Task: estimate the rSCAN result for MoNiSi (space group F4̄3m).
Answer: near-Fermi-level density of states (DOS, window half-width ≈ 0.2 eV) 0.439 states/eV per atom, mean magnitude of the group velocity on the Fermi surface 1.749 10⁵ m/s, spin polarization around the Fermi energy 34.87 % and maximum spin magnetic moment on a single atom 1.325 Bohr magnetons

Task: estimate the DFT (PBE) result for Mg2NbGeO6 (space group R3).
Answer: near-Fermi-level density of states (DOS, window half-width ≈ 0.2 eV) 0.461 states/eV per atom